{"compound": "Au_2 cluster on the hydroxylated (1̄11) surface of monoclinic HfO₂ with 2.3 nm⁻² terminal OH and 2.3 nm⁻² bridging OH", "system": "most stable cluster geometry obtained, surface reaction not included", "method": "rev-vdW-DF2", "remark": "the same calculation in r2SCAN+rVV10 missed its lab check", "per-atom dissociation energy of the supported cluster into isolated adatoms [eV]": 1.22, "energy to remove one atom from the cluster as an isolated adatom [eV]": 2.44, "energy per atom relative to the bulk metal [eV]": 1.17, "average energy per atom needed to remove all atoms of the cluster from the surface to vacuum as free atoms [eV]": 2.20}
{"compound": "cluster of 2 Ru atoms on α-cristobalite SiO₂(101) terminated by 2.4 OSi(CH3)3 and 2.4 OH groups per square nanometer", "system": "most stable cluster geometry obtained, surface reaction not included", "method": "HSE06+D3(BJ)//r2SCAN+rVV10", "remark": "the same calculation in r2SCAN+rVV10 missed its lab check; may include a change of the surface itself; an atom lies within the surface; rests on an intact structure that is metastable against reacting with the surface; the flat form isn't level", "per-atom dissociation energy of the supported cluster into isolated adatoms [eV]": 0.90, "energy to remove one atom from the cluster as an isolated adatom [eV]": 1.81, "average energy per atom needed to remove all atoms of the cluster from the surface to vacuum as free atoms [eV]": 1.64}
{"compound": "5-atom manganese cluster supported on bare β-Mo₂N(001)", "system": "most stable cluster geometry obtained, surface reaction not included", "method": "r2SCAN+rVV10", "remark": "this method missed its lab check; rests on an intact structure that is metastable against reacting with the surface; the slab's magnetism may be an artefact", "per-atom dissociation energy of the supported cluster into isolated adatoms [eV]": 0.44, "energy to remove one atom from the cluster as an isolated adatom [eV]": 0.54, "average energy per atom needed to remove all atoms of the cluster from the surface to vacuum as free atoms [eV]": 3.29, "reaction energy for dissociation into adsorbed fragments of 3 and 2 atoms [eV]": 1.06}
{"compound": "cluster of 5 palladium atoms on adsorbate-free CoSi₂(111) whose surface is a Si-Co-Si trilayer", "system": "most stable cluster geometry obtained, surface reaction not included", "method": "r2SCAN+rVV10", "remark": "this method missed its lab check; a larger cell may hold a lower, longer shape", "per-atom dissociation energy of the supported cluster into isolated adatoms [eV]": -0.42, "energy to remove one atom from the cluster as an isolated adatom [eV]": -0.22, "average energy per atom needed to remove all atoms of the cluster from the surface to vacuum as free atoms [eV]": 5.01}
{"compound": "Ru_6 on single-layer MoTe₂", "system": "most stable cluster geometry obtained, surface reaction not included", "method": "r2SCAN+rVV10", "remark": "this method missed its lab check; an atom lies within the surface; includes the cost of raising sunken adatoms to the surface; rests on an intact structure that is metastable against reacting with the surface; its magnetic state differs between methods", "per-atom dissociation energy of the supported cluster into isolated adatoms [eV]": -0.10, "energy to remove one atom from the cluster as an isolated adatom [eV]": 0.70}
{"compound": "a 2-atom Mg cluster on TiN(111), with a full layer of O in the places of the next N", "system": "lowest form found, unreacted with the surface", "method": "RPBE", "remark": "the same calculation in r2SCAN+rVV10 missed its lab check; an idealized termination", "per-atom dissociation energy of the supported cluster into isolated adatoms [eV]": -0.22, "energy to remove one atom from the cluster as an isolated adatom [eV]": -0.44, "energy per atom relative to the bulk metal [eV]": -0.49, "average energy per atom needed to remove all atoms of the cluster from the surface to vacuum as free atoms [eV]": 1.82}
{"compound": "Rh_2 supported on the 0.5 ML (2×1) phase of O chemisorbed in the threefold hollows of Mo(110)", "system": "lowest-energy motif found, surface reactions not excluded", "method": "RPBE", "remark": "the same calculation in r2SCAN+rVV10 missed its lab check; may include a change of the surface itself; it reacts with the surface, and a lower structure may well be missing", "per-atom dissociation energy of the supported cluster into isolated adatoms [eV]": 0.12}
{"compound": "Mn2 cluster on Ti(0001)", "system": "most stable cluster geometry obtained, surface reaction not included", "method": "GGA-PBEsol", "remark": "the same calculation in r2SCAN+rVV10 missed its lab check; includes a change of the slab's own moment; the program warned about an electronic state; the slab's magnetism may be an artefact; its magnetic state differs between methods", "per-atom dissociation energy of the supported cluster into isolated adatoms [eV]": 0.11, "energy to remove one atom from the cluster as an isolated adatom [eV]": 0.22, "average energy per atom needed to remove all atoms of the cluster from the surface to vacuum as free atoms [eV]": 3.80}